Calculated properties

| Formula | Space group | Case | Theory | Remark | Result |
|---|---|---|---|---|---|
| monoclinic HfO2 | - | (W_{Hf} + Sn_{Hf}) complex, charge +2, atom: O with 1 W at 2.04 Å, 1 Sn at 2.09 Å and 1 Hf at 2.14 Å, 2.0 Å from the defect | r2SCAN ΔSCF | such values missed their lab check | core-level O 1s binding-energy shift (relative to the same site in the perfect crystal) 0.94 eV; core-level O 1s binding-energy shift (relative to the mean over O's sites in the perfect crystal) 0.70 eV; initial-state part of the O 1s shift (relative to the same site in the perfect crystal) 1.24 eV; final-state (screening) part of the O 1s shift (relative to the same site in the perfect crystal) -0.30 eV |
| β-Ga2O3 | - | Ta_{Ga} defect, charge +1, spin 1/2, on the Ga site with 6 O at a mean 2.00 Å, about Cs symmetry, nucleus: Ga with 6 O at 1.91 to 2.08 Å, 3.14 Å from the atom with the most spin, mean of 2 alike | HSE06 hybrid DFT | sensitive to the k-mesh | quadrupole coupling eQVzz/h of ⁶⁹Ga 7.58 MHz; field-gradient asymmetry η 0.82; net spin on the atom (in its Voronoi cell) 0.018 electrons; net s spin on the atom (in its PAW sphere) 0.016 electrons; net p spin on the atom (in its PAW sphere) 0.005 electrons; net d spin on the atom (in its PAW sphere) 0.001 electrons |
| Al0.25Ga0.75N with Si3N4 films on its polar faces | - | N dangling bond (backed by two Al and one Ga) (charge -1; 0.9 Å into the Al0.25Ga0.75N from the interface at the N face (000-1) of Al0.25Ga0.75N; nearest its centre are N at 0.0 Å, Al at 1.8 Å and Al at 1.8 Å) in a stack | PBEsol on HSE06 geometries | atoms' shifts narrowly missed their lab check; one small model of the interface | initial-state N 1s binding-energy shift caused by the defect (one atom 3.1 Å from the defect's centre, the lower in value of 2 sorts there) -0.61 eV; initial-state N 1s binding-energy shift caused by the defect (mean over 2 atoms 3.1 Å from the defect's centre, the higher in value of 2 sorts there) -0.43 eV; initial-state N 1s binding-energy shift caused by the defect (one atom 3.2 Å from the defect's centre, the lower in value of 2 sorts there) -0.46 eV; initial-state N 1s binding-energy shift caused by the defect (one atom 3.2 Å from the defect's centre, the higher in value of 2 sorts there) -0.40 eV; initial-state N 1s binding-energy shift caused by the defect (one atom 3.3 Å from the defect's centre) -0.48 eV |
| amorphous Ga-Zn oxide (Ga:Zn = 1:1) | - | O atom (bonded to 4 Zn at 1.91 to 2.03 Å), defect-free, quenched sample 4 | LAK on r2SCAN geometries | such values missed their lab check; a learned potential made the glass; the sign means little, as η is near 1 | quadrupole coupling C_Q of ¹⁷O 2.33 MHz |
| amorphous In-Ga oxide (In:Ga = 1:2) | - | O atom (bonded to 2 In and 1 Ga; 3.20 Å from the defect) at interstitial H (charge -1; as H on metal; nearest metals Ga at 1.7 Å, In at 1.9 Å, In at 2.4 Å, Ga at 2.9 Å and Ga at 3.4 Å) | LAK on r2SCAN geometries | such values missed their lab check; a learned potential made the glass; usually not the lowest form at this charge | quadrupole coupling C_Q of ¹⁷O 3.70 MHz |
| hexagonal La2O3 | #164 | (O_{i} + Al_{La}) complex, charge +1, spin 1/2, about C1 symmetry, nucleus: La with 7 O at 2.34 to 2.72 Å, 4.79 Å from the atom with the most spin | PBEsol on HSE06 geometries | - | net spin on the atom (in its Voronoi cell) 0.007 electrons |
| (101)-oriented alpha-cristobalite SiO2 with 4.9 Q3 Si-OH surface sites per nm² | - | band of the bend of OH bonded to Hf and Ti (one mode per cell) at the reacting site after the step Hf-O-H* + TiCl4 → Hf-O-TiCl3* + HCl (earlier: HfCl4 binds at O-H and loses Cl as HCl, then H2O replaces the grafted group's Cl with OH, releasing HCl (three times)), 1.6 nm² surface cell | DFT (PBEsol) | such values missed their lab check in r2SCAN+rVV10; the product may have lower forms | harmonic wavenumber 738 cm-1 |
| 4H-SiC | - | (V_{C} + Sc_{Si}) complex, hk pair with h on the C sublattice and k on the Si sublattice, net magnetic moment 1 μB when the charge is 0 and 0 μB when it is -1 | HSE06 hybrid DFT | the spin is unsure | transition level above valence band (0/-1) 2.03 eV; transition level below conduction band (0/-1) 1.11 eV |
| the reaction WH2Cp2* → WH2(Cp)* + (Cp)* on W(110) | - | - | harmonic transition-state theory on optB88-vdW//rev-vdW-DF2 | the same calculation in rev-vdW-DF2 missed its lab check on barriers; an adsorbate's ring lies on the surface, and has nearly left its metal; the barrier may be too low, as DFT didn't follow the whole path; the barrier may be far too high, as the path may not begin at the reactant's lowest pose; it probably has a faster way to split | log10 of the forward rate constant in s⁻¹ (200 °C) 7.5; log10 of the forward rate constant in s⁻¹ (300 °C) 8.4; log10 of the forward rate constant in s⁻¹ (400 °C) 9.0 |
| hexagonal C2 Si1 Ti3 | #194 | vacancy-assisted Sc migration, occupying the Si lattice site, associated with a missing Si atom | r2SCAN meta-GGA | - | Bader charge of Sc (at the transition state) 0.83 e; magnetic moment of Sc (at the transition state) 0 μB; relaxation volume (at the transition state) 8.0 Å³; shortest Sc-Ti distance (at the transition state) 2.52 Å; shortest Sc-Si distance (at the transition state) 2.62 Å; shortest Sc-C distance (at the transition state) 3.22 Å |
| fluorinated monoclinic ZrO2(-111), with 18.0 F per nm² | - | ligand transfer F* + AlCl(CH3)2 → Cl* + AlF(CH3)2, which hands Cl to a top Zr atom (originally bonded to 5 F and 3 O; already with 2 Cl in place of as many F), 1.33 nm² cell | r2SCAN+rVV10 | the starting surface has a lower form; the surface is metastable, as it has a lower form | Bader charge of the reacting F atom at the transition state -0.84 e; Bader charge of the reacting Al atom at the transition state 2.44 e; Bader charge of the reacting Cl atom at the transition state -0.65 e |
| a-InGaZnO4 | - | reaction Ga-O + CH3OH → Ga-OCH3 + H-O of one molecule with one Ga-O bond, arithmetic mean across 3 typical bonds | r2SCAN+rVV10 | this method missed its lab check on reaction energies; a learned potential made the glass; the search is unsure in glasses with a metal; many such bonds gave no path; at some sites the attacked bond doesn't fully break; at some sites it includes a lasting rearrangement of the glass | reaction energy (from the free gas and the empty glass, negative if favourable) 1.68 eV |
| hexagonal Os | #194 | dissolved Ti | RPBE on r2SCAN geometries | the same calculation in r2SCAN missed its lab check on differences between solutes | equilibrium activation energy of diffusion by vacancies, from its most stable site 5.96 eV |
| Ni3Si | Pm-3m | dissolved Cd, rich limits set by the pure elements or spontaneous vacancies, ignoring other compounds | PBEsol on r2SCAN geometries | not checked against measurements | equilibrium activation energy of diffusion as an interstitial, from its most stable site (Ni-rich) 6.36 eV; equilibrium activation energy of diffusion as an interstitial, from its most stable site (Si-rich) 5.85 eV |
| a-InZnO (In:Zn = 1:2) | - | O atom (bonded to 1 In and 3 Zn; 3.47 Å from the defect) at an O vacancy (charge 0; the missing O was bonded to 1 In and 3 Zn; nearest metals Zn at 1.7 Å, Zn at 1.8 Å, In at 2.2 Å, Zn at 2.7 Å and In at 3.0 Å) | r2SCAN meta-GGA | such values missed their lab check; a learned potential made the glass; it may ionize in a larger cell; includes a lasting rearrangement of the glass | quadrupole coupling C_Q of ¹⁷O -1.05 MHz; field-gradient asymmetry η 0.35 |
| molecular O2 interstitial defect in amorphous GaZnO (Ga/Zn = 2/1) | - | void-adjacent site where it sits as triplet O2 in charge state 0, neither O bonded to a metal, EF at the CBM, relative to O2 gas | DD-PBE0 | a learned potential made the glass; not checked against measurements, and a related check on crystals missed; without dispersion; one site in one model | formation energy (charge 0) 0.40 eV; formation energy (charge -1) -0.46 eV; formation energy (charge -2) -2.02 eV |
| amorphous 2:1:3 indium-gallium-zinc oxide | - | Zn atom (bonded to 3 O and 1 H; to 4 O without the defect; 1.68 Å from the defect) at an O vacancy holding two H (charge 0; as two H on metals; the missing O was bonded to 1 Ga and 3 Zn; nearest metals Zn at 1.9 Å, Zn at 2.0 Å, Zn at 2.5 Å, Ga at 3.2 Å and Zn at 3.3 Å) | HSE06 on r2SCAN geometries | such values missed their lab check; a learned potential made the glass | quadrupole coupling C_Q of ⁶⁷Zn 12.1 MHz |
| amorphous Al2O3 on amorphous InGaZnO4 | - | Ga atom (bonded to 4 O at 1.87 to 1.92 Å; 3.3 Å from the defect's centre; 0.5 Å into the amorphous InGaZnO4 from the interface) at a Ga vacancy with added 2 H (charge +1; 2.0 Å into the amorphous InGaZnO4 from the interface) in a stack | HSE06 ΔSCF | atoms' shifts narrowly missed their lab check; one small model of the interface; includes a wider rearrangement of the stack | core-level Ga 2p binding-energy shift (relative to the mean line inside the amorphous InGaZnO4 without the defect) 0.37 eV |
| polar o-phase Hf0.5Zr0.5O2 (Pca21, No. 29) with S at an anion-site fraction of 1.56% | - | 0 GPa, Hf16Zr16O63S quasirandom supercell, single configuration, single domain, 1-axis on the long axis, 3-axis on the polarization vector as defined from cubic fluorite | HSE06 hybrid DFT | not checked against measurements | piezoelectric constant d33 -2.1 pm/V; piezoelectric constant d31 -4.0 pm/V; piezoelectric constant d32 -2.1 pm/V; piezoelectric constant d15 -3.7 pm/V; piezoelectric constant d24 6.9 pm/V; piezoelectric constant d33,f of a clamped film (along c) -3.78 pm/V |
| near-interface Ga vacancy, Al2O3 on As-terminated (001) In0.5Ga0.5As | - | d = 8.4 Å from interface 2 into In0.5Ga0.5As, bottom As-terminated (001) face of In0.5Ga0.5As facing Al2O3, 4-fold As coordination | HSE06 hybrid DFT | one site in one model; one charge is only metastable; this method missed its lab check | vertical level above valence band of In0.5Ga0.5As (charge -2 to -3) 0.74 eV; relaxation energy after the vertical transition (charge -2 to -3) 0.18 eV; vertical level above valence band of In0.5Ga0.5As (charge -3 to -2) 0.42 eV; relaxation energy after the vertical transition (charge -3 to -2) 0.14 eV; mass-weighted displacement ΔQ between the charge states (-2/-3) 3.1 amu^½ Å |
| H transfer from adsorbed MoH2 to the Mo/Si-terminated tetragonal MoSi2(110) surface to give MoH* and H* | - | - | RPBE//rev-vdW-DF2 | this method puts whole depositions too far uphill | reaction energy (each species adsorbed separately) 0.80 eV |
| bixbyite In2O3 | #206 | As_{O} defect, charge +2, spin 1/2, about C1 symmetry, nucleus: In with 6 O at 2.10 to 2.24 Å, 3.27 Å from the atom with the most spin | HSE06 hybrid DFT | this charge is never the stable one; the isotropic part lacks core polarization | principal ¹¹⁵In hyperfine value (smallest in size) 17.1 MHz; principal ¹¹⁵In hyperfine value (middle in size) 18.0 MHz; principal ¹¹⁵In hyperfine value (largest in size) 23.3 MHz |
| transition state for O penetration into the Si-terminated PtSi(011) surface | - | axis setting b < a < c, 1.3 O atoms nm⁻², between the preferred surface site and the preferred site 0 to 2.37 Å below the surface | rev-vdW-DF2 | the saddle leads to a state with a displaced host atom | height of O above the clean surface's top atoms -2.04 Å; distance from O to the nearest Si 1.68 Å; Bader charge of O -1.55 e |
| Co replacing Ni at the (101) twin boundary in NiSi with the MnP structure | - | areal solute density 1/1.01 nm⁻² | DFT (PBEsol) | not checked against measurements | segregation energy from a substitutional site in bulk NiSi (negative if bound) (most stable site) 0.08 eV |